DFT results

clean α-Al2O3(0001) surface, reaction Al* + Hacac(g) → Al(acac)* + H* (on O) at a top Al atom (originally bonded to 3 O), 1.37 nm^2 surface supercell / HSE06-D3(BJ)//r2SCAN+rVV10 (remark: not checked against measurements) / reaction energy of the ligand's uptake: -3.12 eV